Computed values

HSE06 run on Al2 Mn1 Nb1 (Imm2) finished: volume = 14 Å³ per atom
HISS run on Ga2 Hf2 Mo1 V1 (P-4m2) finished: volume = 17 Å³ per atom
PBEsol run on Cu4 La1 Pd1 (Cmmm) finished: volume = 16 Å³ per atom
LDA run on Be2 S1 Se1 (P-4m2) finished: volume = 15 Å³ per atom